Computed values

[DFT (PBEsol)] SiO2 (silica) in P1, #1: median photon energy of the optical transitions = 12.87 eV
[PBE0] Zn4Sn2SiGeN8 in Pm, #6: median photon energy of the optical transitions = 9.452 eV
[hybrid DFT (HSE06)] Si8P7N in Cm, #8: median photon energy of the optical transitions = 5.071 eV
[DFT (PBEsol)] SrLu2F8 in C2/m: median photon energy of the optical transitions = 12.20 eV
[hybrid DFT (HSE06)] ZrMoWO8 in Cm, #8: median photon energy of the optical transitions = 7.989 eV
[DFT (PBEsol)] Ga2AlAsSb2 in P1, #1: median photon energy of the optical transitions = 3.164 eV
[DFT (r2SCAN)] rock salt magnesium selenide: median photon energy of the optical transitions = 6.358 eV
[HSEsol] Ag2Al2SSe3 in C2, #5: median photon energy of the optical transitions = 6.593 eV